| Crystal | Symmetry | Case | Theory | Remark | Result | measured |
|---|---|---|---|---|---|---|
| InB3P4 | R3m, #160 | - | TPSS | - | electronic density of states near the Fermi level (within about 0.2 eV) 0.199 states/eV per atom | - |
| Sn2In3CuAg2 | Pm, #6 | - | PBE | - | unit-cell edge length a 5.677 Å; lattice parameter b 4.461 Å; unit cell dimension c 7.410 Å; crystallographic density Dx 7.622 g/cm3; mean nearest-neighbor separation 2.761 Å; cell angle beta (conventional cell) 91.40 degrees | - |
| SbGaN2 | P3m1 | - | PBE | doubtful: the gap is so narrow that the bands may be inverted | hole effective mass mh* harmonically averaged over directions 1.031 m0 | - |
| PNbSe4 | Cmmm | - | PBE | - | crystallographic density Dx 5.163 g/cm3; mean nearest-neighbor separation 2.553 Å; unit-cell edge length a 8.704 Å; lattice parameter b 8.908 Å; unit cell dimension c 3.648 Å; ⟨dNN⟩ (P site, 6-fold coordination) 2.566 Å | - |
| SnSrLi2S4 | I-42m, #121 | 1 GPa | PBEsol | - | min. optical phonon freq. at Γ (imag. as negative) 97.17 cm-1; average electronic part of the relative permittivity 5.463; long-wavelength refractive index n∞ averaged over polarisation directions 2.337; refractive index difference ne − no -0.047 | - |
| NaSbSeTe | P3m1, #156 | - | AM05 | - | hole effective mass mh* harmonically averaged over directions 0.125 m0 | - |
| SnZrSr2O6 | P4/mmm, #123 | - | rigid-ion Morse (force field) | - | V/N 14.0 A^3/atom | - |
| GeSc2Te4 | Cccm, #66 | - | TPSS | doubtful: it includes the strain energy of another functional's geometry | ΔEf -0.85 eV/atom | - |
| TiSi3O8 | R-3m, #166 | R-3m configuration, 50% heteroatomic pairs | PBE | - | ΔEf -2.64 eV/atom | - |
| NaLaHf2O6 | P4/mmm | - | r²SCAN | doubtful | hole effective mass mh* harmonically averaged over directions 1.599 m0 | - |
| LaH2 | Fm-3m | on the lattice of LuH2 | r²SCAN | - | mean nearest-neighbor separation 2.162 Å; ⟨dNN⟩ (La site, 8-fold coordination) 2.162 Å | - |
| RuO4 | C2/c | +1.5% biaxial strain in the (100) plane, other dimensions held | rev-vdW-DF2 | - | electron effective mass 2.50 m0 | - |
| Nb3AsP2 | Cm, #8 | Cm configuration, 25% heteroatomic pairs | revTPSS | - | electronic density of states near the Fermi level (within about 0.4 eV) 0.275 states/eV per atom | - |
| WSSe | - | two-dimensional crystal | PBEsol | doubtful | conduction band minimum below the vacuum level 3.29 eV | - |
| Zn2MgS3 | P3m1, #156 | - | PBEsol | - | hole effective mass mh* harmonically averaged over directions 0.436 m0 | - |
| SnAg2Pd | Fm-3m, #225 | - | rVV10 | - | electronic density of states near the Fermi level (within about 0.2 eV) 0.361 states/eV per atom; mean Fermi velocity ⟨vF⟩ 8.826 10⁵ m/s | - |
| Fe2CoNi | Pmma | - | PBEsol | - | crystallographic density Dx 8.870 g/cm3; mean nearest-neighbor separation 2.466 Å; shortest Fe nearest-neighbour distance 2.461 Å; longest center-to-vertex distance in the Fe coordination polyhedron 2.505 Å | - |
| Ti2HfSe6 | - | two-dimensional crystal, uniaxially strained in-plane by -1.2%, normal to a shortest lattice vector | PBEsol | - | mean nearest-neighbor separation 2.555 Å; geometric thickness (center to center of the outermost atoms) 3.138 Å; shortest Hf nearest-neighbour distance 2.624 Å; longest center-to-vertex distance in the Hf coordination polyhedron 2.633 Å; in-plane strain perpendicular to the loading direction 0.315 % | - |
| Ga4TeSe2S | P3m1, #156 | - | PET-MAD-S 1.6+D3(BJ) (machine-learned potential) | - | V/N 25.0 A^3/atom | - |
| ZrSSe | - | two-dimensional crystal | LDA | - | conduction band minimum below the vacuum level 5.52 eV | - |
| CsCl-type RuAl | - | - | PBE | - | B0 206 GPa | bulk modulus = 208 GPa |
| CsCl-type CsI | Pm-3m, #221 | - | B3LYP | - | calculated lowest direct bandgap 5.180 eV | band gap = 6.1 eV (300 K, Tl-activated scintillator) |
| FeSn2 | Fmmm | - | WC | - | electronic density of states near the Fermi level (within about 0.4 eV) 0.567 states/eV per atom; maximum atom-resolved spin moment 1.845 Bohr magnetons | FeSn2 (C16 (CuAl2 type), I4/mcm): ordered moment = 1.64 μB (for Fe, 5 K) |
| ZnK4P2 | R-3m, #166 | ε_biax = +4.5% in the (0001) plane | B3LYP | - | calculated lowest direct bandgap 2.004 eV | - |